Calculated properties

## trigonal FrBiMnCl₆ [P312]
r2SCAN+U+rVV10 results
magnitude of CQ(Cl): 14.8 MHz
highest zero-field quadrupole resonance frequency of the Cl nuclei: 8.28 MHz

## triclinic C₂₀H₃₀Cl₂MnN₈O₄ [P1̄]
r2SCAN+rVV10 results
magnitude of CQ(Cl): 7.71 MHz
highest zero-field quadrupole resonance frequency of the Cl nuclei: 4.19 MHz

## tetragonal SrZnGa₃ [I4mm]
r²SCAN results
magnitude of CQ(Zn): 7.02 MHz
highest zero-field quadrupole resonance frequency of the Zn nuclei: 2.10 MHz

## BaMo6Se8 [R-3]
r²SCAN results
magnitude of CQ(Mo): 1.69 MHz
highest zero-field quadrupole resonance frequency of the Mo nuclei: 0.481 MHz